Calculated properties

C1 P1 Ru2 Y1 (100) (space group Cmcm, #63) (5.6-Å-thick slab) was studied in optB88-vdW (remark: doubtful: it includes the strain energy of another functional's geometry), where its specific surface energy equals 2.2 J m⁻².
Ca1 S4 Sr3 (110) (space group P4/mmm, #123) (8.8-Å-thick slab) was studied in r2SCAN+D3(BJ)-ATM, where its specific surface energy equals 0.6 J m⁻².
Within optB88-vdW, FeSi-type PdAl (110) (6.9-Å-thick slab) (remark: doubtful: it includes the strain energy of another functional's geometry) is found to have a specific surface energy of 1.7 J m⁻².
Within r2SCAN+D4, Ba5 Sr2 (11-20) (space group R-3m, #166) (3.4-Å-thick slab) is found to have a specific surface energy of 0.4 J m⁻².
As1 Rh1 Zr1 (10-10) (space group P-62m, #189) (22.9-Å-thick slab) was studied in PET-OMat-S (machine-learned potential), where its specific surface energy equals 1.7 J m⁻².
Within Stillinger-Weber (force field), the (100) surface of Hg2SeTe (space group P-4m2) (11.2 Å film) is found to have a specific surface energy of 0.5 J m⁻².
Within HSE06, the (001) surface of NiAuSn4 (space group P21/c) (13.2 Å film) (remark: doubtful: it includes the strain energy of another functional's geometry) is found to have a specific surface energy of 0.4 J m⁻².
Within PET-OMat-S (machine-learned potential), Gd1 Ge2 Pt2 (100) (space group P4/nmm, #129) (4.3-Å-thick slab) is found to have a specific surface energy of 1.0 J m⁻².
Al1 B1 Mn1 (010) (space group C2/m, #12) (8.7-Å-thick slab) was studied in LDA (remark: doubtful: it includes the strain energy of another functional's geometry), where its specific surface energy equals 3.0 J m⁻².
Within PBEsol+D3(BJ), Cd3 Mg1 S1 Se3 (010) (space group Cm, #8) (4.2-Å-thick slab) (remark: doubtful: it includes the strain energy of another functional's geometry) is found to have a specific surface energy of 0.6 J m⁻².
The (100) surface of Mg2HgZn2Se5 (space group I-4m2) (4.1 Å film) was studied in PBEsol+D3 (remark: doubtful: it includes the strain energy of another functional's geometry), where its specific surface energy equals 0.6 J m⁻².
Within r2SCAN+rVV10, the (10-10) surface of LiYCu2P2 (space group P-3m1) (3.4 Å film) is found to have a specific surface energy of 1.8 J m⁻².